## wurtzite boron arsenide
hybrid DFT (HSE06) results
calculated band-gap energy: 1.77 eV
observed: BAs (zincblende, F-43m): band gap = 1.82 eV